DFT results

CdGeSbP (Cc) by G0W0 with spin-orbit coupling -> computed bandgap 0.7 eV
vacancy-ordered double perovskite Rb2ZrCl6 (Fm-3m) by HSE06 -> computed bandgap 4.8 eV
Li4SiS4 (Cmcm) by HSE06 -> computed bandgap 3.9 eV
Rb3(SH)S (P2_1/c) by HSE06 -> computed bandgap 2.7 eV
cubic BaSnO3 (Pm-3m) by PBE0 -> computed bandgap 3.3 eV [expt.: band gap = 3.1 eV (perovskite)]
Mg2CdZnSe4 (I-42m) by HSE06 with spin-orbit coupling -> computed bandgap 2.6 eV
Li2Pb5Cl12 (C2/m) by r2SCAN+rVV10 -> computed bandgap 3.3 eV
Ag2BeSiTe4 (I-4) by G0W0 with spin-orbit coupling -> computed bandgap 1.8 eV
GaGeO3 (P-31m) by HSEsol -> computed bandgap 4.1 eV
Mg8Al8O7N8S (P1) by HSE06 -> computed bandgap 4.3 eV
SrPt3O6 (Cmmm) by HSE06 -> computed bandgap 0.9 eV
Y18Cu6GeSi5S42 (R3) by r2SCANh -> computed bandgap 2.7 eV
BiAs (R3m) by r2SCAN -> computed bandgap 0.0 eV
MgHgTe2 (I-42d) by HSE06 -> computed bandgap 1.6 eV
Mg4MnO5 (Immm) by HSE06 -> computed bandgap 4.1 eV
BaSi7P10 (P1) by DD-r2SCANH with spin-orbit coupling -> computed bandgap 1.4 eV